crystal; space group; theory; other spins edge below the valence band top [eV]; other spins edge above the conduction band bottom [eV]
K₃Np₂PuS₆; C2/m, monoclinic; r²SCAN+rVV10; 2.12; 0.64